DFT results

[r2SCAN ΔSCF on HSE06 geometries] Si₃N₄ on (001) silicon, Si atom (bonded to 1 H at 1.56 Å and 3 Si at 2.30 to 2.37 Å; bonded to the added H; 2.7 Å into the Si from the interface) at interstitial H (charge +1; 2.2 Å into the Si from the interface) in a stack (remark: atoms' shifts narrowly missed their lab check; one small model of the interface; the frozen core made Si's shifts 12% too large in test molecules): Si 2p BE shift vs. the same atom without the defect = 1.01 eV
[HSE06 ΔSCF on r2SCAN geometries] 4H-carborundum in P6₃mc, #186, Fe interstitial (Feᵢ), 4H polytype, charge -2, atom: Si with 4 C at 1.88 to 1.95 Å and 1 Fe at 2.21 Å, 2.2 Å from the defect (remark: such values missed their lab check; the frozen core may make Si's shifts 10 to 20% too large): Si 2p core-level shift relative to the same site in the perfect crystal = -1.15 eV, Si 2p binding energy minus its site-averaged value in the defect-free lattice = -1.13 eV
[HSE06 ΔSCF] nitrided SiO₂/Si(110), Si atom (bonded to 3 O at 1.60 to 1.61 Å and 1 N at 1.73 Å; bonded to the added O; 0.8 Å into the amorphous SiO2 from the interface) at an N dangling bond (backed by two Si) with O in place of the N (charge 0; 0.1 Å into the amorphous SiO2 from the interface) in a stack (remark: atoms' shifts narrowly missed their lab check; one small model of the interface; the frozen core made Si's shifts 12% too large in test molecules; includes this model's interface dipole): Si 2p BE shift (zero at the mean line inside defect-free Si) = 2.79 eV
[r2SCAN ΔSCF on HSE06 geometries] Si₀.₇₅Ge₀.₂₅(001) channel strained to Si with HfO₂/SiO₂ as gate dielectric, Si atom (bonded to 1 H at 1.48 Å, 2 Si at 2.32 to 2.33 Å and 1 Ge at 2.38 Å; bonded to the added H; 1.6 Å into the Si0.75Ge0.25 from the Si0.75Ge0.25/SiO2 interface at the channel's upper face) at a Si vacancy with added 3 H (charge 0; spin moment 1 μB; 2.9 Å into the Si0.75Ge0.25 from the Si0.75Ge0.25/SiO2 interface at the channel's upper face) in a stack (remark: atoms' shifts narrowly missed their lab check; one small model of the interface; the alloy is an ordered stand-in; the mean of any spin-split line; the frozen core made Si's shifts 12% too large in test molecules): Si 2p core-level shift relative to the mean binding energy inside defect-free Si₀.₇₅Ge₀.₂₅ = -0.09 eV
[HSE06 ΔSCF] a-SiO₂/a-InGaZnO₄ stack (model 2), Si atom (bonded to 3 O at 1.59 Å and 1 H at 1.64 Å; bonded to the added H; 5.7 Å into the amorphous SiO2 from the interface) at an O vacancy with added H (charge +1; 5.7 Å into the amorphous SiO2 from the interface) in a stack (remark: atoms' shifts narrowly missed their lab check; one small model of the interface; the frozen core made Si's shifts 12% too large in test molecules): Si 2p BE shift vs. the same atom without the defect = 1.57 eV
[HSE06 ΔSCF] SiO₂ film on (112̄0)-oriented 4H-SiC, Si atom (bonded to 3 O at 1.61 to 1.72 Å and 1 C at 1.79 Å; 2.9 Å from the defect's centre; 0.5 Å into the amorphous SiO2 from the interface) at Si on C's site (charge +4; 2.4 Å into the 4H-SiC from the interface) in a stack (remark: atoms' shifts narrowly missed their lab check; one small model of the interface; includes a wider rearrangement of the stack; atoms move off their sites; the frozen core made Si's shifts 12% too large in test molecules; includes this model's interface dipole): Si 2p CLS vs. the mean BE inside defect-free 4H-SiC = 4.16 eV
[PBEsol ΔSCF on HSE06 geometries] film of SiO₂ on (001) Si₀.₇₅Ge₀.₂₅ fully strained to Si, Si atom (bonded to 3 Si at 2.34 to 2.35 Å and 1 Ge at 2.41 Å; 2.4 Å from the defect's centre; 7.5 Å into the Si0.75Ge0.25 from the interface) at interstitial H (charge -1; 8.7 Å into the Si0.75Ge0.25 from the interface) in a stack (remark: atoms' shifts narrowly missed their lab check; one small model of the interface; the alloy is an ordered stand-in; the frozen core made Si's shifts 12% too large in test molecules): Si 2p core-level shift relative to the mean binding energy inside defect-free Si₀.₇₅Ge₀.₂₅ = -0.35 eV, initial-state part of ΔE_B(Si 2p) w.r.t. the mean E_B of interior sites in Si₀.₇₅Ge₀.₂₅ with the defect absent = -0.35 eV, final-state contribution to the Si 2p binding-energy shift relative to the mean line inside defect-free Si₀.₇₅Ge₀.₂₅ = 0.00 eV